First-principles data

Compound	Symmetry	System	Method	Remark	Result
the reaction N2H4* + I* → NH2NH* + HI* on N/Ti-terminated TiN(100)	-	-	harmonic transition-state theory on RPBE//rev-vdW-DF2	a lower minimum lies just before the saddle	log10 of the forward rate constant in site⁻¹ s⁻¹ at 200 °C and unit coverages -1.6; log10 of the forward rate constant in site⁻¹ s⁻¹ at 300 °C and unit coverages 1.1; log10 of the forward rate constant in site⁻¹ s⁻¹ at 400 °C and unit coverages 3.0
clean Mo(110)	-	reaction Mo(PhEt)2 → Mo(PhEt)* + PhEt* (Mo(PhEt)2 = bis(ethylbenzene)molybdenum) at a full inhibitor layer of bis(dimethylamino)dimethylsilane (bound by SiMe2(NMe2)2 → SiC6H17N2* + ½ H2; 2.0 per nm²), 1.54 nm² periodic slab model	r2SCAN+rVV10	not checked against measurements; a higher saddle may lie on the way; a structure isn't fully relaxed; from a constrained structure, not a true saddle; the inhibitors move aside, over an unknown barrier	E$_{TS}$ − E(separated reactants) 2.94 eV; transition-state energy difference between the inhibited and uninhibited surfaces (inhibited − uninhibited, each at its best site) 6.20 eV
amorphous Si3N4 with 4.3 NH2 and 4.3 NH per nm², carrying the product of Mo(CO)6 → Mo(CO)5* + CO	-	reaction Mo(CO)5* + H2 → Mo(CO)5(H2) (which leaves the surface), 1.16 nm² cell, gas at 10 Pa	transition-state theory on optB88-vdW//r2SCAN+rVV10	not checked against measurements; its edge-sharing tetrahedra may be unusually reactive; one patch of a glass that a learned potential made; the slab has a lower form	log10 of the net turnover frequency in s⁻¹ at 150 °C, neglecting competing reactions -7.7; log10 of the net turnover frequency in s⁻¹ at 250 °C, neglecting competing reactions -5.5; log10 of the net turnover frequency in s⁻¹ at 350 °C, neglecting competing reactions -4.0; log10 of the net turnover frequency in s⁻¹ at 450 °C, neglecting competing reactions -2.9
elementary step IrH(PF$_3$)$_2$* → Ir(PF$_3$)$_2$* + H* on the Si-terminated (011) surface of IrSi (axes b < a < c)	-	-	harmonic transition-state theory on rev-vdW-DF2	this method missed its lab check on barriers	lg(k$_{fwd}$/s⁻¹) at 200 °C 8.7; lg(k$_{fwd}$/s⁻¹) at 300 °C 9.5; lg(k$_{fwd}$/s⁻¹) at 400 °C 10.1; log10 of the reverse rate constant in s⁻¹ at 300 °C, per site at unit coverages 8.4
ZnF$_2$ (110) surface	-	reaction Zn* + 2 F* + HCOOH(g) → Zn vacancy + ZnF(HCOO)(g) + HF(g) at a top Zn atom (originally bonded to 5 F), in-plane supercell area: 1.65 nm2	HSE06-D3(BJ)//r2SCAN+rVV10	r2SCAN+rVV10 missed its lab check on which materials etch	overall energy of reaction per atom etched 3.41 eV
GaSb	F-43m	coherent twin boundary on (111), a rotation twin, with 2×10²⁰ free electrons per cm³	LDA on r2SCAN geometries	not checked against measurements	planar fault energy 22.8 mJ/m²
low-density amorphous SiO$_2$	-	one Ar atom	r2SCAN+rVV10	not checked against measurements; the glass is a bond-switching model	incorporation energy at the lowest-energy site (relative to the isolated gas species, negative if bound, median of 5 supercells) -0.23 eV; median solution energy over 5 cells with zero-point correction (most favourable site in each, relative to the free gas, negative if bound) -0.22 eV
H-free amorphous silicon oxycarbide with 9 at.% C (Si$_{42}$C$_{10}$O$_{64}$ model)	-	one H2 molecule, one amorphous cell, at its Si9O9 ring bottleneck, nearest atom 2.41 Å from the center in the gas-free matrix, minimum penetrant–matrix distance H–O 2.11 Å	r2SCAN+rVV10	the glass is a bond-switching model	diffusion jump length λ 5.4 angstrom; max. net displacement of a matrix atom in the diffusion jump 0.0 angstrom; hopping barrier for that one jump from its shallower minimum, using coarser settings 0.21 eV; single-hop migration barrier from the deeper site (coarser settings) 0.24 eV